cubic BeSe(111)A on hexagonal MoTe₂(0001) was studied in r2SCAN+rVV10 with HSE06 band edges, where its valence-band offset (film minus the substrate) equals 0.316 eV and its conduction-band offset (film minus the substrate) equals 2.44 eV.
Within r2SCAN+rVV10 with HSE06 band edges, Amm2 KNbO3(010) on I-42d CuGaSe2(110) is found to have a valence-band offset (film minus the substrate) of -3.08 eV and a conduction-band offset (film minus the substrate) of -1.15 eV.
orthorhombic AlInN₂(010) [wurtzite (10-10)] on rhombohedral BaSnF₆(112̄0) was studied in r2SCAN+rVV10 with HSE06 band edges, where its valence-band offset (film minus the substrate) equals 5.24 eV and its conduction-band offset (film minus the substrate) equals 0.00354 eV.
I-42d ZnSnP2(110) on Fm-3m KCl(110) was studied in r2SCAN+rVV10 with HSE06 band edges, where its valence-band offset (film minus the substrate) equals 2.94 eV and its conduction-band offset (film minus the substrate) equals -1.93 eV.
Within r2SCAN+rVV10 with HSE06 band edges, cubic ScPtSb(110) on cubic GaP(110) is found to have a valence-band offset (film minus the substrate) of 1.24 eV and a conduction-band offset (film minus the substrate) of -0.192 eV.
R-3m NaInSe2(01-12) on Fd-3m Ge(111), fit 3 was studied in r2SCAN+rVV10 with HSE06 band edges, where its valence-band offset (film minus the substrate) equals -2.08 eV and its conduction-band offset (film minus the substrate) equals -0.974 eV.
rhombohedral Ga₂O₃(101̄1) on SiC(110) [F4̄3m] was studied in r2SCAN+rVV10 with HSE06 band edges, where its valence-band offset (film minus the substrate) equals -2.76 eV and its conduction-band offset (film minus the substrate) equals -0.353 eV. In experiments on the interface of SiC with Ga2O3 (amorphous), the valence band offset is 2.8 eV (SiC's edge is the higher, amorphous Ga2O3 with 6H-SiC, by PVD, XPS Kraut method) and the conduction band offset is 0.89 eV (SiC's edge is the higher, amorphous Ga2O3 with 6H-SiC, by PVD, XPS Kraut method).
cubic Mg₂Si(110) on cubic HoAuSn(110) was studied in r2SCAN+rVV10 with HSE06 band edges (remark: 4f levels left out), where its valence-band offset (film minus the substrate) equals -0.872 eV and its conduction-band offset (film minus the substrate) equals -0.375 eV.
P-3m1 MgI2(01-11) on I4/mmm Pr2O2Te(102) was studied in r2SCAN+rVV10 with HSE06 band edges (remark: 4f levels left out), where its valence-band offset (film minus the substrate) equals -2.69 eV and its conduction-band offset (film minus the substrate) equals -0.803 eV.
Fm-3m Mg2Ge(110) on P213 RuSi(110) was studied in r2SCAN+rVV10 with HSE06 band edges, where its valence-band offset (film minus the substrate) equals -0.372 eV and its conduction-band offset (film minus the substrate) equals -0.647 eV.
tetragonal Pb₂ZrTiO₆(110) [perovskite (100)] on tetragonal ZnGa₂Te₄(100) was studied in r2SCAN+rVV10 with HSE06 band edges, where its valence-band offset (film minus the substrate) equals -0.130 eV.
Fddd RuAl2(001) on Pnma TlAgTe(100), fit 2 was studied in r2SCAN+rVV10 with HSE06 band edges, where its valence-band offset (film minus the substrate) equals 0.630 eV and its conduction-band offset (film minus the substrate) equals 0.344 eV.